Calculated properties

compound	symmetry	system	theory	result
CdI2-type magnesium bromide	-	+1% equibiaxial strain in (0001)	PET-OMat-S+D3(BJ) (machine-learned potential)	energy relative to the unstrained structure 1.313 meV per atom; ⟨σ∥⟩ (tension positive) 0.767 GPa
Li4OI2	-	sheet, +1.5% biaxial strain in its plane	DFT-PBEsol	energy relative to the unstrained structure 1.540 meV per atom; average in-plane stress σ2D (+ tensile, − compressive) 0.844 N/m
NaO4I	No. 88	+2.4% strain applied along the [110] axis	PW91	energy relative to the unstrained structure 0.927 meV per atom; uniaxial stress (+ tensile, − compressive) 0.774 GPa
rock-salt lanthanum arsenide	No. 225	-2.4% equibiaxial strain in (001)	DFT-PBE	energy relative to the unstrained structure 19.58 meV per atom; ⟨σ∥⟩ (tension positive) -4.642 GPa
LiC	No. 71	+1% equibiaxial strain in (001)	MACE-MPA-0 (machine-learned potential)	energy relative to the unstrained structure 1.072 meV per atom; ⟨σ∥⟩ (tension positive) 1.442 GPa
LaNiBN	No. 129	+0.8% equibiaxial strain in (110)	CHGNet 0.3.0 (machine-learned potential)	energy relative to the unstrained structure 1.019 meV per atom; ⟨σ∥⟩ (tension positive) 1.454 GPa
CdSnSi2O7	No. 5	+0.75% equibiaxial strain in (001)	MACE-MPA-0 (machine-learned potential)	energy relative to the unstrained structure 0.852 meV per atom; ⟨σ∥⟩ (tension positive) 1.471 GPa
Ti5Nb5Ge6	No. 38	+3.6% strain applied along the [100] axis	CHGNet 0.3.0 (machine-learned potential)	energy relative to the unstrained structure 8.013 meV per atom; uniaxial stress (+ tensile, − compressive) 3.984 GPa